Computed values

GGA-PBEsol gives Y2HfO5 in C2/c, monoclinic (remark: without LO-TO splitting) a top optical phonon of 705 cm-1.
HSE predicts that Hg3SeTe2 in P3m1, trigonal (lattice fixed to that of Cd3SeTe2) has a calculated band gap of 0.00 eV.